First-principles data

At the PBEsol level, Rb2KOCl (Cmcm) shows a volume per atom of 28.4 Å3/atom.
At the HSE03 level, the (110) surface of Fe4PdNi5 (Pmmm) (4.1 Å film) shows a magnetic moment of 1.73 μB per atom.